Simulation summary

the study of doping limits (r2SCAN, against HSE06's band edges) run on MgB9N in R-3m, rhombohedral finished: n-type doping limit below the conduction band minimum = 0.04 eV, p-type doping limit relative to the valence band maximum = -0.57 eV, min(n-type doping limit below CBM, p-type doping limit above VBM) = -0.57 eV
r2SCAN+rVV10 run on CuAl2-type Zr2Ni finished: ρ_calc = 7.37 g cm⁻³, formation energy with respect to competing phases = -4 meV atom⁻¹, cohesive energy of the solid = 5.93 eV/atom, DOS at EF = 0.94 per eV per atom; vs measured: density = 7.234 g/cm³ (single crystal, 293 K)
r2SCAN+rVV10 run on yttrium scandium nitride (YSc2N3) in P-3m1, trigonal finished: net magnetic moment μ = 0.00 μB per atom
DD-r2SCANH with spin-orbit coupling run on thallium zinc gallium oxide (TlZn3GaO6) in R3m, rhombohedral finished: calculated VBM–CBM gap = 2.64 eV
r2SCAN meta-GGA run on thorium copper germanide (ThCu2Ge2) in I4/mmm, tetragonal finished: ρ_calc = 9.55 g cm⁻³, formation energy with respect to competing phases = -48 meV atom⁻¹, cohesive energy of the solid = 4.81 eV/atom, DOS at EF = 0.31 per eV per atom
HSEsol run on cesium gallium phosphide (CsGaP) in Immm, orthorhombic finished: calculated smallest valence-to-conduction band separation at the same k-point = 1.13 eV, calculated band gap in the presence of spin-orbit coupling = 0.27 eV, ρ_calc = 4.05 g cm⁻³
r2SCAN meta-GGA run on Sc-Ni compound Sc3Ni2 in P-1, triclinic finished: r.m.s. velocity on the Fermi surface = 1.38 10⁵ m/s, plasma energy along the a direction = 1.80 eV, b-axis plasma energy ħω_p = 1.86 eV, plasma energy along the c direction = 1.83 eV
r2SCAN+rVV10 run on lanthanum silver tin selenide (La3AgSnSe7) in P6_3, hexagonal, (0001) surface finished: surface energy = 0.75 J m-2
HSE06 hybrid DFT run on LuCrO3 in Pnma finished: calculated VBM–CBM gap = 4.47 eV
r2SCAN meta-GGA run on ZrRh2Cu in P4/mmm finished: ρ(300 K) for 8 nm × 8 nm wire from r2SCAN = 24.4 uOhm cm
r2SCAN meta-GGA run on Nd-Ni-Ga compound NdNiGa in Pnma, orthorhombic, (211) surface, nonmagnetic calculation finished: surface energy = 1.19 J m-2
r2SCAN meta-GGA run on W2N3 (ditungsten trinitride) in Cm, monoclinic, N self-interstitial finished: Eb of one added N atom = -4.07 eV, effective volume of one added nitrogen atom = 9.5 Å3, total magnetic moment of the cell with one extra N atom relative to the pristine cell = 0.58 μB